Computed values

CoRh2Zr in P4/mmm was studied in PBEsol, where its total magnetic moment per atom equals 0.00 μB per atom.
Within r2SCAN, NdO5Ru2 in Cmcm (remark: 4f moments left out; the magnetic order is undecided) is found to have a total magnetic moment per atom of 0.38 μB per atom.